rhombohedral O9 Te4 in #148
functional: r2SCAN+rVV10
lattice thermal conductivity along a at 300 K by the Boltzmann equation in r2SCAN: 3.43 W/(m K)
lattice thermal conductivity along b at 300 K by the Boltzmann equation in r2SCAN: 3.43 W/(m K)
lattice thermal conductivity along c at 300 K by the Boltzmann equation in r2SCAN: 1.32 W/(m K)
free path beyond which half of the heat is carried at 300 K by the Boltzmann equation in r2SCAN: 33.4 nm
mean lattice thermal conductivity with one isotope of each element at 300 K by the Boltzmann equation in r2SCAN: 2.74 W/(m K)
share of the heat-carrying phonons' scattering that is by four-phonon collisions at 300 K by the Boltzmann equation in r2SCAN: 13.3 %

orthorhombic Ga4 O9 Sb2 in #55
functional: r2SCAN
lattice thermal conductivity along a at 300 K by the Boltzmann equation in r2SCAN: 3.59 W/(m K)
lattice thermal conductivity along b at 300 K by the Boltzmann equation in r2SCAN: 4.46 W/(m K)
lattice thermal conductivity along c at 300 K by the Boltzmann equation in r2SCAN: 4.84 W/(m K)
free path beyond which half of the heat is carried at 300 K by the Boltzmann equation in r2SCAN: 72.8 nm
mean lattice thermal conductivity with one isotope of each element at 300 K by the Boltzmann equation in r2SCAN: 4.31 W/(m K)
share of the heat-carrying phonons' scattering that is by four-phonon collisions at 300 K by the Boltzmann equation in r2SCAN: 19.7 %

monoclinic Ag1 Cd2 Ga1 Se4 in #8
functional: r2SCAN+rVV10
lattice thermal conductivity along a at 300 K by the Boltzmann equation in r2SCAN: 0.67 W/(m K)
lattice thermal conductivity along b at 300 K by the Boltzmann equation in r2SCAN: 1.03 W/(m K)
lattice thermal conductivity along c at 300 K by the Boltzmann equation in r2SCAN: 0.74 W/(m K)
free path beyond which half of the heat is carried at 300 K by the Boltzmann equation in r2SCAN: 5.7 nm
mean lattice thermal conductivity with one isotope of each element at 300 K by the Boltzmann equation in r2SCAN: 0.83 W/(m K)
share of the heat-carrying phonons' scattering that is by four-phonon collisions at 300 K by the Boltzmann equation in r2SCAN: 34.0 %

monoclinic Al4 Ge1 O8 in #12
functional: r2SCAN
lattice thermal conductivity along a at 300 K by the Boltzmann equation in r2SCAN: 16.32 W/(m K)
lattice thermal conductivity along b at 300 K by the Boltzmann equation in r2SCAN: 41.28 W/(m K)
lattice thermal conductivity along c at 300 K by the Boltzmann equation in r2SCAN: 20.19 W/(m K)
free path beyond which half of the heat is carried at 300 K by the Boltzmann equation in r2SCAN: 50.8 nm
mean lattice thermal conductivity with one isotope of each element at 300 K by the Boltzmann equation in r2SCAN: 27.30 W/(m K)
share of the heat-carrying phonons' scattering that is by four-phonon collisions at 300 K by the Boltzmann equation in r2SCAN: 2.7 %

orthorhombic Al1 In1 N2 Ti4 in #51
functional: r2SCAN
remark: without scattering by electrons; metallic, and in good metals electrons carry most of the heat; the lattice part leaves out scattering by electrons, so may be too high
lattice thermal conductivity along a at 300 K by the Boltzmann equation in r2SCAN: 7.44 W/(m K)
lattice thermal conductivity along b at 300 K by the Boltzmann equation in r2SCAN: 18.41 W/(m K)
lattice thermal conductivity along c at 300 K by the Boltzmann equation in r2SCAN: 9.45 W/(m K)
mean lattice thermal conductivity with one isotope of each element at 300 K by the Boltzmann equation in r2SCAN: 12.07 W/(m K)
lattice thermal conductivity in its best direction at 300 K by the Boltzmann equation in r2SCAN: 18.41 W/(m K)

tetragonal Be1 Mg1 Te2 in #122
functional: r2SCAN
lattice thermal conductivity along a at 300 K by the Boltzmann equation in r2SCAN: 16.73 W/(m K)
lattice thermal conductivity along b at 300 K by the Boltzmann equation in r2SCAN: 16.73 W/(m K)
lattice thermal conductivity along c at 300 K by the Boltzmann equation in r2SCAN: 14.61 W/(m K)
free path beyond which half of the heat is carried at 300 K by the Boltzmann equation in r2SCAN: 98.8 nm
mean lattice thermal conductivity with one isotope of each element at 300 K by the Boltzmann equation in r2SCAN: 18.49 W/(m K)
share of the heat-carrying phonons' scattering that is by four-phonon collisions at 300 K by the Boltzmann equation in r2SCAN: 13.5 %

tetragonal Be1 Hg1 Te2 in #122
functional: r2SCAN
lattice thermal conductivity along a at 300 K by the Boltzmann equation in r2SCAN: 1.72 W/(m K)
lattice thermal conductivity along b at 300 K by the Boltzmann equation in r2SCAN: 1.72 W/(m K)
lattice thermal conductivity along c at 300 K by the Boltzmann equation in r2SCAN: 1.47 W/(m K)
free path beyond which half of the heat is carried at 300 K by the Boltzmann equation in r2SCAN: 125.6 nm
mean lattice thermal conductivity with one isotope of each element at 300 K by the Boltzmann equation in r2SCAN: 1.64 W/(m K)
share of the heat-carrying phonons' scattering that is by four-phonon collisions at 300 K by the Boltzmann equation in r2SCAN: 24.0 %

polar orthorhombic zirconium dioxide
functional: r2SCAN
lattice thermal conductivity along a at 300 K by the Boltzmann equation in r2SCAN: 8.21 W/(m K)
lattice thermal conductivity along b at 300 K by the Boltzmann equation in r2SCAN: 7.78 W/(m K)
lattice thermal conductivity along c at 300 K by the Boltzmann equation in r2SCAN: 9.73 W/(m K)
free path beyond which half of the heat is carried at 300 K by the Boltzmann equation in r2SCAN: 31.1 nm
mean lattice thermal conductivity with one isotope of each element at 300 K by the Boltzmann equation in r2SCAN: 8.66 W/(m K)
share of the heat-carrying phonons' scattering that is by four-phonon collisions at 300 K by the Boltzmann equation in r2SCAN: 2.6 %
experiment: ZrO2 (phase not stated): thermal conductivity 2 W/(m K) (273 to 1473 K), thermal conductivity 1.97 W/(m K) (crucible material)

Hg2ZnSe3 in Cc
functional: r2SCAN
remark: without scattering by electrons
lattice thermal conductivity along a at 300 K by the Boltzmann equation in r2SCAN: 0.52 W/(m K)
lattice thermal conductivity along b at 300 K by the Boltzmann equation in r2SCAN: 0.43 W/(m K)
lattice thermal conductivity along c at 300 K by the Boltzmann equation in r2SCAN: 0.61 W/(m K)
mean lattice thermal conductivity with one isotope of each element at 300 K by the Boltzmann equation in r2SCAN: 0.52 W/(m K)
lattice thermal conductivity in its best direction at 300 K by the Boltzmann equation in r2SCAN: 0.61 W/(m K)

monoclinic Fe1 Rh2 Se4 in #12
functional: r2SCAN
remark: without scattering by spins
lattice thermal conductivity along a at 300 K by the Boltzmann equation in r2SCAN: 1.74 W/(m K)
lattice thermal conductivity along b at 300 K by the Boltzmann equation in r2SCAN: 4.04 W/(m K)
lattice thermal conductivity along c at 300 K by the Boltzmann equation in r2SCAN: 3.41 W/(m K)
mean lattice thermal conductivity with one isotope of each element at 300 K by the Boltzmann equation in r2SCAN: 2.98 W/(m K)
lattice thermal conductivity in its best direction at 300 K by the Boltzmann equation in r2SCAN: 4.04 W/(m K)

CsErZnTe3 in Cmcm
functional: r2SCAN+rVV10
lattice thermal conductivity along a at 300 K by the Boltzmann equation in r2SCAN: 1.90 W/(m K)
lattice thermal conductivity along b at 300 K by the Boltzmann equation in r2SCAN: 0.48 W/(m K)
lattice thermal conductivity along c at 300 K by the Boltzmann equation in r2SCAN: 1.18 W/(m K)
free path beyond which half of the heat is carried at 300 K by the Boltzmann equation in r2SCAN: 16.5 nm
mean lattice thermal conductivity with one isotope of each element at 300 K by the Boltzmann equation in r2SCAN: 1.20 W/(m K)
share of the heat-carrying phonons' scattering that is by four-phonon collisions at 300 K by the Boltzmann equation in r2SCAN: 11.1 %

hexagonal N2 Nb1 Y1 in #194
functional: r2SCAN
remark: without scattering by electrons
lattice thermal conductivity along a at 300 K by the Boltzmann equation in r2SCAN: 96.28 W/(m K)
lattice thermal conductivity along b at 300 K by the Boltzmann equation in r2SCAN: 96.28 W/(m K)
lattice thermal conductivity along c at 300 K by the Boltzmann equation in r2SCAN: 58.78 W/(m K)
mean lattice thermal conductivity with one isotope of each element at 300 K by the Boltzmann equation in r2SCAN: 83.81 W/(m K)
lattice thermal conductivity in its best direction at 300 K by the Boltzmann equation in r2SCAN: 96.28 W/(m K)

orthorhombic Ba1 N2 Si1 in #64
functional: r2SCAN
lattice thermal conductivity along a at 300 K by the Boltzmann equation in r2SCAN: 10.10 W/(m K)
lattice thermal conductivity along b at 300 K by the Boltzmann equation in r2SCAN: 3.86 W/(m K)
lattice thermal conductivity along c at 300 K by the Boltzmann equation in r2SCAN: 9.16 W/(m K)
free path beyond which half of the heat is carried at 300 K by the Boltzmann equation in r2SCAN: 31.0 nm
mean lattice thermal conductivity with one isotope of each element at 300 K by the Boltzmann equation in r2SCAN: 7.76 W/(m K)
share of the heat-carrying phonons' scattering that is by four-phonon collisions at 300 K by the Boltzmann equation in r2SCAN: 5.0 %

triclinic Ba1 Ca2 O9 Si3 in #2
functional: r2SCAN
lattice thermal conductivity along a at 300 K by the Boltzmann equation in r2SCAN: 2.74 W/(m K)
lattice thermal conductivity along b at 300 K by the Boltzmann equation in r2SCAN: 2.27 W/(m K)
lattice thermal conductivity along c at 300 K by the Boltzmann equation in r2SCAN: 2.23 W/(m K)
free path beyond which half of the heat is carried at 300 K by the Boltzmann equation in r2SCAN: 25.2 nm
mean lattice thermal conductivity with one isotope of each element at 300 K by the Boltzmann equation in r2SCAN: 2.43 W/(m K)
share of the heat-carrying phonons' scattering that is by four-phonon collisions at 300 K by the Boltzmann equation in r2SCAN: 9.0 %

ZrMo2O8 in C2/m
functional: r2SCAN+rVV10
lattice thermal conductivity along a at 300 K by the Boltzmann equation in r2SCAN: 1.97 W/(m K)
lattice thermal conductivity along b at 300 K by the Boltzmann equation in r2SCAN: 2.56 W/(m K)
lattice thermal conductivity along c at 300 K by the Boltzmann equation in r2SCAN: 1.46 W/(m K)
free path beyond which half of the heat is carried at 300 K by the Boltzmann equation in r2SCAN: 5.9 nm
mean lattice thermal conductivity with one isotope of each element at 300 K by the Boltzmann equation in r2SCAN: 2.00 W/(m K)
share of the heat-carrying phonons' scattering that is by four-phonon collisions at 300 K by the Boltzmann equation in r2SCAN: 27.0 %

rhombohedral La3 O6 Sc1 in #148
functional: r2SCAN
lattice thermal conductivity along a at 300 K by the Boltzmann equation in r2SCAN: 5.58 W/(m K)
lattice thermal conductivity along b at 300 K by the Boltzmann equation in r2SCAN: 5.58 W/(m K)
lattice thermal conductivity along c at 300 K by the Boltzmann equation in r2SCAN: 4.90 W/(m K)
free path beyond which half of the heat is carried at 300 K by the Boltzmann equation in r2SCAN: 67.4 nm
mean lattice thermal conductivity with one isotope of each element at 300 K by the Boltzmann equation in r2SCAN: 5.35 W/(m K)
share of the heat-carrying phonons' scattering that is by four-phonon collisions at 300 K by the Boltzmann equation in r2SCAN: 2.7 %